Computed values

LAK ΔSCF on r2SCAN geometries predicts that an In atom (with a share of the trapped electrons; neighbours O at 2.13, 2.14, 2.35 and 2.55 Å; nearest metal In at 2.91 Å; 5.1 Å from the defect) at an O vacancy holding one H (charge -1; as H on metal; the missing O was bonded to 4 In; nearest metals In at 2.2 Å, In at 2.2 Å, In at 2.2 Å, In at 2.3 Å and In at 3.6 Å) in amorphous indium gallium zinc oxide with an atomic ratio of In:Ga:Zn = 10:1:1 (remark: not checked against measurements; a learned potential made the glass; it may ionize in a larger cell; metals trap two of the electrons, and in HSE06 such forms are almost never as stable as charge +1; without the cell's charged background, about 0.2 eV higher per unit of positive charge) has a ΔEB(In 3d) with respect to the pristine-film In average of -0.46 eV.
LC-ωPBE-D3(BJ)/SMD//B3LYP-D4 gives the aqueous cleavage of the Si-O bond of SiF3-OB(OH)3⁻ (a cluster model of borosilicate glass) by water (3 further explicit waters, in pure water, associative path) (remark: this method missed its lab check; no saddle was found, so a constrained structure stands in for it) a Gibbs free energy of the fourth transition state (Si-O bond cleavage) relative to the separated reactants at 25 °C of 24.1 kJ/mol.
PBEsol predicts that perovskite SrTiO3 with 2 Sc for Ti and 1 O vacancy in 4 formula units (lowest arrangement found, stress-free, space group Cm, pseudocubic axes a ≤ b ≤ c) (remark: the same calculation in PBEsol on the r2SCAN+rVV10 structure missed its lab check) has an optical dielectric constant ε_opt (E ∥ a) of 4.75, a high-frequency dielectric constant along b of 4.74 and a cc component of the high-frequency dielectric tensor ε∞ of 4.56.
DD-r2SCAN + one-dimensional multiphonon theory with HSE06 coupling gives interstitial W in wurtzite GaN [P63mc] (net spin 0 μB at charge +4 and 1 μB at charge +3, in a metastable form at charge +3) (remark: the carrier changes its orbital on the way; from an extrapolated curve; other routes probably dominate; such values missed their lab check badly, and real capture can be far faster) a direct nonradiative multiphonon electron capture cross section at T = 300 K, initial charge state +4 of 5.8e-17 cm².